Bi3GaO6 (P21/c), (001) surface, 16.2 Å film
functional: DFT-PBEsol
average nearest-neighbor distance: 2.072 Å
film thickness (nucleus to nucleus): 15.45 Å
minimum interatomic distance: 1.894 Å

Co7Ni2 (P-31m), (10-11) surface, 9.4 Å film
functional: DFT (r2SCAN)
average nearest-neighbor distance: 2.406 Å
film thickness (nucleus to nucleus): 8.241 Å
minimum interatomic distance: 2.363 Å

Sc5GeS4, (110) thin film, parent-cubic {210} orientation, thickness of about 12 Å, with replacement of the outermost scandium by indium
functional: DFT-PBEsol
average nearest-neighbor distance: 2.573 Å
vertical distance between the top and bottom atoms: 11.68 Å
substituent–host nearest-neighbor distance in the film: 2.850 Å

Mg3YCu3 (P63/m), (0001) surface, 4.4 Å film
functional: DFT (r2SCAN)
average nearest-neighbor distance: 2.713 Å
film thickness (nucleus to nucleus): 2.579 Å
minimum interatomic distance: 2.700 Å

Ca2MnN3 (001) surface (P-1), d_slab = 17.3 Å
functional: DFT-PBEsol
average nearest-neighbor distance: 1.937 Å
film thickness (nucleus to nucleus): 16.28 Å
minimum interatomic distance: 1.639 Å

CsCl2 (010) surface (C2/m), d_slab = 11.8 Å
functional: DFT-PBEsol
average nearest-neighbor distance: 2.686 Å
film thickness (nucleus to nucleus): 9.187 Å
minimum interatomic distance: 2.135 Å

Co2Pt4Ni3 (C2/m), (100) surface, 12.2 Å film
functional: DFT (r2SCAN)
average nearest-neighbor distance: 2.517 Å
film thickness (nucleus to nucleus): 10.72 Å
minimum interatomic distance: 2.407 Å

CsZnAs (11-20) surface (P-6m2), d_slab = 6.3 Å
functional: hybrid DFT (HSE06)
average nearest-neighbor distance: 2.758 Å
film thickness (nucleus to nucleus): 5.326 Å
minimum interatomic distance: 2.312 Å

Ti4AlSb (110) surface (C2/m), d_slab = 6.8 Å
functional: DFT (r2SCAN)
average nearest-neighbor distance: 2.631 Å
film thickness (nucleus to nucleus): 4.861 Å
minimum interatomic distance: 2.546 Å

VTaC2 (C2/m), (100) surface, 12.9 Å film
functional: DFT (r2SCAN)
average nearest-neighbor distance: 2.079 Å
film thickness (nucleus to nucleus): 10.96 Å
minimum interatomic distance: 1.942 Å

Nd2O2S (10-11) surface (P-3m1), d_slab = 9.0 Å
functional: DFT-PBEsol
average nearest-neighbor distance: 2.333 Å
film thickness (nucleus to nucleus): 7.848 Å
minimum interatomic distance: 2.131 Å

Ta2AgAl3 (10-10) surface (P6_3/mmc), d_slab = 4.5 Å
functional: DFT (r2SCAN)
average nearest-neighbor distance: 2.593 Å
film thickness (nucleus to nucleus): 3.378 Å
minimum interatomic distance: 2.461 Å

D019 Ni3In (0001) surface, d_slab = 4.2 Å
functional: DFT (r2SCAN)
average nearest-neighbor distance: 2.464 Å
film thickness (nucleus to nucleus): 2.801 Å
minimum interatomic distance: 2.389 Å

Ga2Al3P3Sb2 (100) surface (Imm2), d_slab = 8.1 Å
functional: hybrid DFT (HSE06)
average nearest-neighbor distance: 2.403 Å
film thickness (nucleus to nucleus): 7.092 Å
minimum interatomic distance: 2.324 Å

BaMg2AuAg (100) surface (I4mm), d_slab = 4.5 Å
functional: DFT (r2SCAN)
average nearest-neighbor distance: 2.812 Å
film thickness (nucleus to nucleus): 2.707 Å
minimum interatomic distance: 2.658 Å

ScAsTe, (010) thin film, thickness ≈ 8 Å, indices referred to the ordered cell, P substituted for the outermost As
functional: DFT-PBEsol
average nearest-neighbor distance: 2.604 Å
vertical distance between the top and bottom atoms: 5.959 Å
substituent–host nearest-neighbor distance in the film: 2.335 Å

ZrCo2Al (Fm-3m), (110) surface, 6.4 Å film
functional: DFT-PBEsol
average nearest-neighbor distance: 2.499 Å
film thickness (nucleus to nucleus): 4.380 Å
minimum interatomic distance: 2.418 Å

SrAu2SiSe4 (010) surface (I222), d_slab = 15.4 Å
functional: hybrid DFT (HSE06)
average nearest-neighbor distance: 2.436 Å
film thickness (nucleus to nucleus): 14.71 Å
minimum interatomic distance: 2.288 Å

Co4Cu (100) surface (I4/m), d_slab = 8.2 Å
functional: DFT (r2SCAN)
average nearest-neighbor distance: 2.404 Å
film thickness (nucleus to nucleus): 7.502 Å
minimum interatomic distance: 2.343 Å

K4InBr5 (001) surface (I4/m), d_slab = 9.8 Å
functional: hybrid DFT (HSE06)
average nearest-neighbor distance: 3.292 Å
film thickness (nucleus to nucleus): 6.729 Å
minimum interatomic distance: 3.248 Å

Ta3WMo8 (001) surface (Immm), d_slab = 14.3 Å
functional: DFT (r2SCAN)
average nearest-neighbor distance: 2.662 Å
film thickness (nucleus to nucleus): 12.80 Å
minimum interatomic distance: 2.439 Å

SrZn2F6 (010) surface (C2/m), d_slab = 8.0 Å
functional: hybrid DFT (HSE06)
average nearest-neighbor distance: 2.017 Å
film thickness (nucleus to nucleus): 6.415 Å
minimum interatomic distance: 1.860 Å

Cs2MoO2S2 (C2/c), (001) surface, 13.1 Å film
functional: hybrid DFT (HSE06)
average nearest-neighbor distance: 2.262 Å
film thickness (nucleus to nucleus): 12.29 Å
minimum interatomic distance: 1.731 Å

AgCu4Al2, (100) thin film, thickness ≈ 8 Å, indices referred to the ordered cell, Ni substituted for the outermost Ag
functional: DFT-PBEsol
average nearest-neighbor distance: 2.469 Å
vertical distance between the top and bottom atoms: 6.083 Å
substituent–host nearest-neighbor distance in the film: 2.428 Å

RbTlCdSe2 (C2/m), (010) surface, 4.4 Å film
functional: DFT-PBEsol
average nearest-neighbor distance: 2.792 Å
film thickness (nucleus to nucleus): 3.037 Å
minimum interatomic distance: 2.537 Å

Rb2NaRhBr6 (10-10) surface (P-3m1), d_slab = 12.7 Å
functional: hybrid DFT (HSE06)
average nearest-neighbor distance: 2.738 Å
film thickness (nucleus to nucleus): 10.63 Å
minimum interatomic distance: 2.499 Å

Hf2Ir (100) surface (I4/mmm), d_slab = 6.5 Å
functional: DFT (r2SCAN)
average nearest-neighbor distance: 2.640 Å
film thickness (nucleus to nucleus): 4.848 Å
minimum interatomic distance: 2.610 Å

ordered In0.8Al0.2N (010) surface (Cm), d_slab = 5.1 Å
functional: hybrid DFT (HSE06)
average nearest-neighbor distance: 1.981 Å
film thickness (nucleus to nucleus): 3.630 Å
minimum interatomic distance: 1.791 Å

Lu2ZrO5 (110) surface (Cmcm), d_slab = 7.6 Å
functional: hybrid DFT (HSE06)
average nearest-neighbor distance: 2.062 Å
film thickness (nucleus to nucleus): 5.952 Å
minimum interatomic distance: 2.015 Å

Hf2TaSe4Te2 (C2/m), two-dimensional (2D) nanosheet, thickness of 2 layers
functional: r²SCAN+D3(BJ)
average nearest-neighbor distance: 2.668 Å
vertical distance between the top and bottom atoms: 10.34 Å
mean interlayer d-spacing: 6.599 Å

PtSbSe (Pmn21), (010) surface, 20.7 Å film
functional: DFT (r2SCAN)
average nearest-neighbor distance: 2.574 Å
film thickness (nucleus to nucleus): 20.23 Å
minimum interatomic distance: 2.419 Å

Sc3Co2Pd (P4/mmm), (110) surface, 4.4 Å film
functional: DFT (r2SCAN)
average nearest-neighbor distance: 2.522 Å
film thickness (nucleus to nucleus): 2.391 Å
minimum interatomic distance: 2.476 Å